Compound  System  Method  Remark  Result
a-InGaZnO4 at a low density of 5.53 g/cm³  In atom (bonded to 6 O; 3.96 Å from the defect) at an O vacancy holding one H (charge -1; as H on metal; the missing O was bonded to 1 In and 2 Zn; nearest metals Zn at 1.2 Å, In at 1.9 Å, Zn at 2.1 Å, Ga at 3.1 Å and Zn at 3.7 Å)  LAK on r²SCAN geometries  such values missed their lab check, which had only other elements; a learned potential made the glass; metals trap two of the electrons, and in HSE06 such forms are almost never as stable as charge +1; includes a lasting rearrangement of the glass  ¹¹⁵In NQCC (C_Q) 110 MHz
amorphous In-Ga-O with In:Ga = 3:1  In atom (with a share of the trapped electrons; neighbours O at 2.20, 2.22, 2.32 and 2.45 Å; nearest metal In at 3.05 Å; 3.1 Å from the defect) at interstitial H (charge -1; as a hydroxyl; nearest metals In at 2.6 Å, Ga at 2.6 Å, In at 2.8 Å, In at 2.8 Å and In at 3.1 Å)  DFT (r2SCAN)  such values missed their lab check, which had only other elements; a learned potential made the glass; it may ionize in a larger cell; metals trap two of the electrons, and in HSE06 such forms are almost never as stable as charge +1; includes a lasting rearrangement of the glass; the sign means little, as η is near 1  ¹¹⁵In NQCC (C_Q) 227 MHz; electric field gradient asymmetry parameter 0.90
amorphous In-Ga-Zn oxide (In:Ga:Zn = 4:2:3)  In atom (bonded to 4 O and 1 H; to 4 O without the defect; 2.01 Å from the defect) at interstitial H (charge -1; as H on metal; nearest metals Zn at 1.7 Å, In at 2.0 Å, Zn at 2.4 Å, Ga at 3.2 Å and In at 3.2 Å)  LAK on r²SCAN geometries  such values missed their lab check, which had only other elements; a learned potential made the glass; usually not the lowest form at this charge  ¹¹⁵In NQCC (C_Q) -338 MHz
amorphous In-Ga-Zn oxide (In:Ga:Zn = 2:1:1)  In atom (bonded to 5 O at 2.06 to 2.36 Å), defect-free, quenched sample 2  DFT (r2SCAN)  such values missed their lab check, which had only other elements; a learned potential made the glass  ¹¹⁵In NQCC (C_Q) 245 MHz; electric field gradient asymmetry parameter 0.52
amorphous In-Ga-Zn oxide (In:Ga:Zn = 3:1:2)  In atom (with a share of the trapped electrons; neighbours O at 2.15, 2.20, 2.24, 2.25 and 2.27 Å; nearest metal In at 3.13 Å; 1.78 Å from the defect) at an O vacancy (charge 0; the missing O was bonded to 3 In; nearest metals In at 1.8 Å, In at 1.8 Å, In at 2.1 Å, Ga at 3.6 Å and Zn at 3.7 Å)  HSE06 on r²SCAN geometries  such values missed their lab check, which had only other elements; a learned potential made the glass  ¹¹⁵In NQCC (C_Q) -104 MHz; electric field gradient asymmetry parameter 0.83
amorphous In-Ga-Zn-O (In:Ga:Zn = 2:2:1)  In atom (bonded to 6 O; 3.43 Å from the defect) at interstitial H (charge -1; as H on metal; nearest metals In at 1.8 Å, In at 1.9 Å, Ga at 2.7 Å, Ga at 3.2 Å and In at 3.4 Å)  LAK on r²SCAN geometries  such values missed their lab check, which had only other elements; a learned potential made the glass; usually not the lowest form at this charge  ¹¹⁵In NQCC (C_Q) -57 MHz
amorphous In-Zn-O with In:Zn = 5:1  In atom (bonded to 5 O at 1.99 to 2.32 Å), defect-free, melt-quenched sample 1  DFT (r2SCAN)  such values missed their lab check, which had only other elements; a learned potential made the glass; the sign means little, as η is near 1  ¹¹⁵In NQCC (C_Q) 135 MHz; electric field gradient asymmetry parameter 0.96
amorphous In-Ga-Zn-O (In:Ga:Zn = 3:1:1)  In atom (with a share of the trapped electrons; neighbours O at 2.15, 2.16, 2.20, 2.22 and 2.35 Å; nearest metal Ga at 2.96 Å; 1.93 Å from the defect) at an O vacancy (charge 0; the missing O was bonded to 2 In and 1 Ga; nearest metals Ga at 1.6 Å, In at 1.9 Å, In at 2.6 Å, In at 3.5 Å and In at 3.7 Å)  HSE06 on r²SCAN geometries  such values missed their lab check, which had only other elements; a learned potential made the glass; it may ionize in a larger cell  ¹¹⁵In NQCC (C_Q) -154 MHz; electric field gradient asymmetry parameter 0.71
amorphous In-Ga-Zn-O (In:Ga:Zn = 4:1:1)  In atom (bonded to 6 O; 3.88 Å from the defect) at an O vacancy (charge +2; the missing O was bonded to 4 In; nearest metals In at 2.3 Å, In at 2.3 Å, In at 2.5 Å, In at 2.6 Å and Ga at 3.7 Å)  LAK on r²SCAN geometries  such values missed their lab check, which had only other elements; a learned potential made the glass  ¹¹⁵In NQCC (C_Q) 269 MHz
amorphous In-Ga oxide (In:Ga = 1:1)  In atom (bonded to 5 O; 2.45 Å from the defect) at an O vacancy holding one H (charge +1; as H on metal; the missing O was bonded to 3 In; nearest metals In at 2.0 Å, In at 2.1 Å, In at 2.5 Å, Ga at 3.2 Å and In at 3.5 Å)  LAK on r²SCAN geometries  such values missed their lab check, which had only other elements; a learned potential made the glass  ¹¹⁵In NQCC (C_Q) -300 MHz
amorphous In-Ga-O with In:Ga = 1:2  In atom (bonded to 6 O; 3.89 Å from the defect) at interstitial H (charge +1; as a hydroxyl; nearest metals Ga at 2.3 Å, In at 2.5 Å, In at 2.5 Å, Ga at 2.7 Å and Ga at 2.9 Å)  LAK on r²SCAN geometries  such values missed their lab check, which had only other elements; a learned potential made the glass  ¹¹⁵In NQCC (C_Q) 122 MHz
amorphous In-Zn-O with In:Zn = 2:1  In atom (bonded to 5 O; 3.60 Å from the defect) at interstitial H (charge -1; as H on metal; nearest metals Zn at 1.6 Å, In at 2.1 Å, In at 3.1 Å, In at 3.6 Å and Zn at 3.6 Å)  LAK on r²SCAN geometries  such values missed their lab check, which had only other elements; a learned potential made the glass; usually not the lowest form at this charge  ¹¹⁵In NQCC (C_Q) -190 MHz